PBE+D3(BJ) predicts that PtSe4Ti in P2/m, no. 10 has a mean Se-site bond distance (CN = 3) of 2.548 Å. SevenNet-l3i5 (machine-learned potential) predicts that Ba2O9SrZr3 in Amm2, no. 38 has a B0 of 145 GPa. PBE0 predicts that As2HgO6 in P-31m, no. 162 has a calculated direct gap Eg,dir of 3.592 eV. DFT (LDA) gives O5TaV in Pmn21, no. 31 (in the TaNbO5 lattice) a hole effective mass mh* harmonically averaged over directions of 2.391 m_0. DFT-PBE gives La6Ni6P17 in I-43m, no. 217 a ΔHf of -0.9 eV per atom. DFT-PBE gives Hf3O8W in Cmmm, no. 65 (in the WTi3O8 lattice) a ⟨dNN⟩ of 1.958 Å and a mean Hf-site bond distance (CN = 6) of 2.012 Å. DFT (LDA) predicts that CdZnW2O8 in P2 has a shortest bond length from Zn to its first coordination sphere of 2.032 Å and a distance from Zn to its farthest first-shell neighbor of 2.231 Å. AM05 predicts that Cl5In2Na3 in C2/m, no. 12 (in the Na3Ag2Cl5 lattice) (remark: doubtful) has a hole effective mass mh* harmonically averaged over directions of 1.180 m_0.